* stannite Cu₂ZnSiTe₄, Nb incorporated on the Si sublattice, 1 in 4: r2SCAN lattice constant a 6.016 Å, lattice constant c 11.91 Å, mean distance from the doped site to its 4 nearest neighbours 2.675 Å, change in volume per atom 1.363 %
* Sn₂TiO₄ [P4₂/mbc, no. 135], As incorporated on the Ti sublattice, 1 in 4: r2SCAN substitution energy 7.35 eV
* Hf₂Zr₄Nb₂CN₇ [Cm, no. 8], far pair: r2SCAN lattice constant a 12.85 Å, lattice constant b 6.420 Å, lattice constant c 9.092 Å, shortest distance between the two C atoms 5.560 Å
* TaVB3 [Cmcm]: HSE06 calculated band gap 0.00 eV